RPBE//rev-vdW-DF2 run on AlClI2 adsorbed on Al/Cu-terminated η2-CuAl(001) (axes b < c < a) (remark: the same calculation in rev-vdW-DF2 missed its lab check on binding energies) finished: harmonic free energy of adsorption at 10 Pa (200 °C) = -0.10 eV, harmonic free energy of adsorption at 10 Pa (300 °C) = 0.17 eV, harmonic free energy of adsorption at 10 Pa (400 °C) = 0.44 eV
r2SCAN+rVV10//rev-vdW-DF2 run on ZnF2 adsorbed on Pt(111) (remark: the same calculation in rev-vdW-DF2 missed its lab check on binding energies) finished: harmonic free energy of adsorption at 10 Pa (200 °C) = -0.43 eV, harmonic free energy of adsorption at 10 Pa (300 °C) = -0.22 eV, harmonic free energy of adsorption at 10 Pa (400 °C) = -0.01 eV
rev-vdW-DF2 run on SiF2(ads) on the mixed Mo–Si termination of tetragonal MoSi2(110) (remark: this method missed its lab check on binding energies) finished: harmonic free energy of adsorption at 10 Pa (200 °C) = -0.88 eV, harmonic free energy of adsorption at 10 Pa (300 °C) = -0.63 eV, harmonic free energy of adsorption at 10 Pa (400 °C) = -0.40 eV
r2SCAN+rVV10//rev-vdW-DF2 run on Al[N(CH3)2]2Cl adsorbate on the Al-terminated NiAl(100) slab (remark: the same calculation in rev-vdW-DF2 missed its lab check on binding energies) finished: harmonic free energy of adsorption at 10 Pa (200 °C) = -2.22 eV, harmonic free energy of adsorption at 10 Pa (300 °C) = -1.89 eV, harmonic free energy of adsorption at 10 Pa (400 °C) = -1.57 eV
r2SCAN+rVV10//rev-vdW-DF2 run on Al(CH3)2Br on the Al-terminated (110) surface of D0₂₃ ZrAl3 (remark: the same calculation in rev-vdW-DF2 missed its lab check on binding energies; some starts fell apart, so it may be short-lived) finished: harmonic free energy of adsorption at 10 Pa (200 °C) = -0.30 eV, harmonic free energy of adsorption at 10 Pa (300 °C) = -0.02 eV, harmonic free energy of adsorption at 10 Pa (400 °C) = 0.25 eV
r2SCAN+rVV10//rev-vdW-DF2 run on SiCl3N(C(CH3)(NCH3))(CH3) adsorbed on Ni/Si-terminated NiSi(010) (axes b < a < c) (remark: the same calculation in rev-vdW-DF2 missed its lab check on binding energies; a lower, chelated state may have been missed) finished: harmonic free energy of adsorption at 10 Pa (200 °C) = -0.42 eV, harmonic free energy of adsorption at 10 Pa (300 °C) = -0.08 eV, harmonic free energy of adsorption at 10 Pa (400 °C) = 0.25 eV
r2SCAN+rVV10//rev-vdW-DF2 run on CH3CHCH2 adsorbed on the Si/Ti termination of Ti5Si3(0001) (remark: the same calculation in rev-vdW-DF2 missed its lab check on binding energies; run without spin, with rev-vdW-DF2's change with spin added; the program warned about an electronic state) finished: harmonic free energy of adsorption at 10 Pa (200 °C) = -0.73 eV, harmonic free energy of adsorption at 10 Pa (300 °C) = -0.45 eV, harmonic free energy of adsorption at 10 Pa (400 °C) = -0.19 eV
optB88-vdW//rev-vdW-DF2 run on Ti(CH3CH(CH3)O)4 adsorbed on Si/Ti-terminated C54-TiSi2(131) (axes a < b < c) (remark: the same calculation in rev-vdW-DF2 missed its lab check on binding energies) finished: harmonic free energy of adsorption at 10 Pa (200 °C) = -2.26 eV, harmonic free energy of adsorption at 10 Pa (300 °C) = -1.91 eV, harmonic free energy of adsorption at 10 Pa (400 °C) = -1.56 eV
rev-vdW-DF2 run on SiF4 adsorbed on Ir(100) (remark: this method missed its lab check on binding energies) finished: harmonic free energy of adsorption at 10 Pa (200 °C) = 0.87 eV, harmonic free energy of adsorption at 10 Pa (300 °C) = 1.07 eV, harmonic free energy of adsorption at 10 Pa (400 °C) = 1.28 eV
r2SCAN+rVV10//rev-vdW-DF2 run on HCl adsorbed on Al/Cu-terminated θ-CuAl2(101) (remark: the same calculation in rev-vdW-DF2 missed its lab check on binding energies) finished: harmonic free energy of adsorption at 10 Pa (200 °C) = 0.70 eV, harmonic free energy of adsorption at 10 Pa (300 °C) = 0.90 eV, harmonic free energy of adsorption at 10 Pa (400 °C) = 1.09 eV
optB88-vdW//rev-vdW-DF2 run on Al(CH3CH(CH2)CH3)2(Me-amd) adsorbed on Al-terminated Ni2Al3(10-11), Me-amd: N,N'-dimethylacetamidinate (remark: the same calculation in rev-vdW-DF2 missed its lab check on binding energies) finished: harmonic free energy of adsorption at 10 Pa (200 °C) = -0.79 eV, harmonic free energy of adsorption at 10 Pa (300 °C) = -0.43 eV, harmonic free energy of adsorption at 10 Pa (400 °C) = -0.06 eV
r2SCAN+rVV10//rev-vdW-DF2 run on adsorbed CH2CHCHCH2 on Rh(100) (remark: the same calculation in rev-vdW-DF2 missed its lab check on binding energies) finished: harmonic free energy of adsorption at 10 Pa (200 °C) = -1.79 eV, harmonic free energy of adsorption at 10 Pa (300 °C) = -1.51 eV, harmonic free energy of adsorption at 10 Pa (400 °C) = -1.24 eV
rev-vdW-DF2 run on adsorbed BHI2 on Mo(111) (remark: this method missed its lab check on binding energies; some starts fell apart, so it may be short-lived) finished: harmonic free energy of adsorption at 10 Pa (200 °C) = 0.02 eV, harmonic free energy of adsorption at 10 Pa (300 °C) = 0.28 eV, harmonic free energy of adsorption at 10 Pa (400 °C) = 0.52 eV